r2SCAN meta-GGA predicts that an ordered alloy with O on 1 of 16 Si sites in Si (Fd-3m) (neutral Si15O cell of symmetry Imm2, in tension along [111], other stresses relaxed) (remark: the cell distorts with no load, and only one orientation of that was followed) has a transverse strain (along [01-1], at 15% tensile strain) of -1.8 %, a transverse strain (along [01-1], at 17.5% tensile strain) of -1.9 %, a transverse strain (along [01-1], at 20% tensile strain) of -2.1 % and a transverse strain (along [01-1], at 22.5% tensile strain) of -2.0 %.